Computed values

Mn replacing Zn (Mn_Zn) in ZnGeAsP (Cc) (in the growth environment that most promotes this defect) was studied in r2SCAN with HSE06 band edges (remark: further charges may be stable), where its formation energy with Fermi level in mid gap equals 0.43 eV.
Within r2SCAN with HSE06 band edges, Nb on Mo's site in TmMoO4F (C2/m) (in the growth that favours it most) (remark: further charges may be stable) is found to have a formation energy with Fermi level in mid gap of 1.90 eV.